Simulation summary

According to HSE06, MgSrCu2 (P63/mmc) (on the lattice of MgLaCu2) has a computed energy band gap of 0.00 eV. According to PET-OMat-S (machine-learned potential), orthorhombic Pd₃Zr₃Ti₂HfMg₃ (Cmm2) has an E_f of -0.37 eV/atom. According to PBEsol, L12 Pd₃Fe (remark: without LO-TO splitting) has a highest Γ-point phonon frequency of 226 1/cm. According to MS-B86bl, cubic PtWTi₂ (Fm3̄m) has a mean magnitude of the group velocity on the Fermi surface of 3.689 10⁵ m/s. At the r²SCAN+D3(BJ) level, HfTe2 (C2/m) shows a crystallographic density Dx of 7.784 g/cm^3, a mean distance to the closest neighbouring atom of 2.881 angstrom and a mean bond length at the Te site for 3-fold coordination of 2.882 angstrom. At the r²SCAN level, rhombohedral BiNa₂CsBr₆ (R3) (+2.4% biaxial strain in the (0001) plane) shows a lattice constant a of 7.850 angstrom, a c-axis length of 20.46 angstrom, a crystallographic density Dx of 3.958 g/cm^3, a mean distance to the closest neighbouring atom of 2.975 angstrom, a distance from sodium to the closest atom in its first coordination shell of 2.964 angstrom and a first-shell Na bond distance (max.) of 3.090 angstrom. According to SCAN, BiAlTe3 (P21/m) (remark: doubtful: it includes the strain energy of another functional's geometry) has an E_f of -0.23 eV/atom. At the r²SCAN+SOC level, VSnO4 (I41md) shows a total magnetic moment per atom of 0.17 Bohr magnetons per atom. According to AM05, orthorhombic IrRuTiMg (Imm2) has a density of states N(E) averaged over approximately EF ± 0.4 eV of 0.686 states/eV per atom. According to r²SCAN+rVV10, tetragonal ZnSrAsF (P4/nmm) has a computed min. direct gap of 1.049 eV. At the HSE06 level, Cu2ThSb2 (P-3m1) (on the lattice of Na2ThSb2) shows a wavenumber of the lowest-lying optical phonon at the Brillouin zone centre (negative if imaginary) of 36.96 1/cm. At the r²SCAN level, hcp copper shows a crystallographic density Dx of 9.180 g/cm^3, a mean distance to the closest neighbouring atom of 2.533 angstrom, a lattice constant a of 2.534 angstrom, a c-axis length of 4.135 angstrom and a mean bond length between the Cu site and its 12 nearest neighbours of 2.533 angstrom. When Cu (fcc, Fm-3m) is measured, the density is 8.93 g/cm³. According to SevenNet-0+D3(BJ) (machine-learned potential), AcScWO6 (P312) (remark: without LO-TO splitting) has a highest Γ-point phonon frequency of 711 1/cm. According to r²SCAN, tetragonal SnHfS₄ (I4̄) has a lattice constant a of 5.835 angstrom, a c-axis length of 10.38 angstrom, a crystallographic density Dx of 4.000 g/cm^3 and a mean distance to the closest neighbouring atom of 2.399 angstrom. At the r²SCAN level, Cr3Ge (Pm-3m) (remark: without LO-TO splitting) shows a highest Γ-point phonon frequency of 298 1/cm. According to r²SCAN, Ga3Al2P2Sb3 (R3m) has a density of states N(E) averaged over approximately EF ± 0.2 eV of 0.025 states/eV per atom. According to PBEsol, rhombohedral Ge₃Sn (R3m) has a volume of 25.8 Å3/atom. According to HSE06, Zr3N2 (R-3m) (at 1.5 GPa) (remark: doubtful: the average over energy may be far from the value at the Fermi level itself, and can even change the other way) has a density of states N(E) averaged over approximately EF ± 0.2 eV of 0.293 states/eV per atom. According to r²SCAN+D3(BJ), vulcanite copper monotelluride (Pmmn) (+4.5% biaxial strain in the (001) plane) (remark: doubtful) has a strain energy per atom of 20.65 meV atom⁻¹. At the PET-OMat-S (machine-learned potential) level, tetragonal TaCuNa₂S₄ (I4̄2m) (remark: without LO-TO splitting) shows a highest Γ-point phonon frequency of 412 1/cm. At the BLYP level, tetragonal Cu₄Ti₃ (I4/mmm) shows a total magnetic moment per atom of 0.05 Bohr magnetons per atom. At the PBEsol level, cubic Cu₄PtNb (F4̄3m) (-0.8% biaxial strain in the (110) plane) shows a density of states N(E) averaged over approximately EF ± 0.2 eV of 0.601 states/eV per atom, a strain energy per atom of 1.845 meV atom⁻¹ and an average in-plane normal stress (+ tensile, − compressive) of -2.966 GPa. According to MACE-MPA-0 (machine-learned potential), MnV4W (F-43m) has an aggregate compressional wave velocity VP of 5.318 km s⁻¹, a transverse elastic wave velocity in the polycrystal of 2.823 km s⁻¹ and a θD from elastic constants of 388.7 K. At the MS1 level, CoPt3O6 (Cmmm) (at 4 GPa) (remark: not the ground state) shows a total magnetic moment per atom of 0.30 Bohr magnetons per atom. According to SCAN+rVV10, tetragonal Sn₇Ge (I4̄2m) has a density of states N(E) averaged over approximately EF ± 0.2 eV of 0.481 states/eV per atom. At the HSE06 level, rhombohedral In₅NAs₃Sb (R3m) shows a computed energy band gap of 0.00 eV. At the r²SCAN level, trigonal Zn₂Au₂Ba₃As₄ (P3̄m1) (+3% uniaxial strain along [1-100], other dimensions held) (remark: without LO-TO splitting) shows a highest Γ-point phonon frequency of 202 1/cm. According to r²SCAN, cubic AlGaRu₂ (Fm3̄m) has an elastic constant C44 of 133.7 GPa, a Poisson's ratio (Hill) of 0.286, an aggregate compressional wave velocity VP of 6.368 km s⁻¹, a transverse elastic wave velocity in the polycrystal of 3.485 km s⁻¹ and a θD from elastic constants of 487.3 K. According to PBEsol, LiZn2AlO4 (I-42m) has an E_f of -2.11 eV/atom. At the HSE06+D3(BJ) level, Y3BiSe4F4 (P3m1) shows a volume of 18.5 Å3/atom. According to PET-OMAD-S (machine-learned potential), cubic Hf₃CdN₄ (Pm3̄m) has a volume of 11.7 Å3/atom. According to r²SCAN, CuAuIn4 (P4/mmm) has a density of states N(E) averaged over approximately EF ± 0.2 eV of 0.325 states/eV per atom.